Calculated properties

| Compound | System | Method | Remark | Base-10 logarithm of the unimolecular rate constant from the adsorbed state in s⁻¹ at 250 °C |
|---|---|---|---|---|
| amorphous TiO2 surface with an OH density of 4.1 nm⁻² | reaction O-[C4H12NSi]* + Ti(NMe2)4 → O-Ti(NMe2)3* + [C4H12NSi]NMe2* (Ti(NMe2)4 = tetrakis(dimethylamido)titanium) at a full inhibitor layer of bis(dimethylamino)dimethylsilane (bound by SiMe2(NMe2)2 + H* → SiC4H12N* + C2H7N; 2.0 per nm²), less one molecule per cell,, in-plane cell area 1.46 nm², pressure of the gas 10 Pa | transition-state theory on HSE06-D3(BJ)//r²SCAN+rVV10 | not checked against measurements; from a constrained structure, not a true saddle; one patch of a glass that a learned potential made; the true top may be higher; with estimated vibrations | -5.7 |